DFT results

Calculations on NbMo$_{2}$Pt$_{2}$Si$_{6}$ in Cm with HSE12s yield a DOS near E$_{F}$ (about ±0.4 eV) of 0.362 states/eV per atom.
With DFT (r2SCAN), we obtain for ordered Ta$_{0.25}$Nb$_{1.75}$C in P-1 (long dopant–dopant distance) a DOS near E$_{F}$ (about ±0.4 eV) of 0.350 states/eV per atom.
Calculations on a neutral O vacancy defect in Sr2TiAlO6 in Fm-3m (40-atom cell) with hybrid DFT (HSE06) yield a DOS near E$_{F}$ (about ±0.4 eV) of 0.235 states/eV per atom.
Calculations on HfTa$_{5}$C$_{5}$ in C2/m with BEEF-vdW yield a DOS near E$_{F}$ (about ±0.4 eV) of 0.332 states/eV per atom.